Simulation summary

KMnIrP2 (I-4m2)
functional: r2SCAN
Mn-projected spin moment magnitude from a calculation with spin-orbit coupling: 2.61 Bohr magnetons
Ir-projected spin moment magnitude from a calculation with spin-orbit coupling: 0.27 Bohr magnetons
total spin moment (SOC included): 1.96 μB per formula unit

Np2ZrS6 (C2/m)
functional: r2SCAN+rVV10
Np-projected spin moment magnitude from a calculation with spin-orbit coupling: 2.76 Bohr magnetons

PuAu2Zn (R-3m)
functional: r2SCAN
Pu-projected spin moment magnitude from a calculation with spin-orbit coupling: 4.69 Bohr magnetons
total spin moment (SOC included): 0.00 μB per formula unit

Rb3WH7 (Fmm2)
functional: r2SCAN
W-projected spin moment magnitude from a calculation with spin-orbit coupling: 0.56 Bohr magnetons

FeRh4Pt5 (Pmmm)
functional: r2SCAN
Fe-projected spin moment magnitude from a calculation with spin-orbit coupling: 3.38 Bohr magnetons
total spin moment (SOC included): 4.77 μB per formula unit

FrMnGaF6 (Imma)
functional: r2SCAN+U
Mn-projected spin moment magnitude from a calculation with spin-orbit coupling: 4.22 Bohr magnetons

Ra2NiWO6 (Fm-3m)
functional: r2SCAN+U
Ni-projected spin moment magnitude from a calculation with spin-orbit coupling: 1.74 Bohr magnetons

FeRh6Ir5 (Immm)
functional: r2SCAN
Fe-projected spin moment magnitude from a calculation with spin-orbit coupling: 3.27 Bohr magnetons